DFT results

At the r2SCAN+rVV10 level, a neutral Ir-on-Al antisite in VIrCoAl (space group F-43m) (32-atom cell) shows a N(E) within ~0.4 eV of E_F of 0.483 states/eV per atom, a cell spin magnetic moment of 17.97 Bohr magnetons and a maximum local spin moment of 1.700 Bohr magnetons.